Task: estimate the PET-OMat-S (machine-learned potential) result for Mg4SeTe3 in Pm.
Answer: lowest q = 0 optical phonon frequency ν<sub>opt</sub> (minus sign if imaginary) 38.66 cm^-1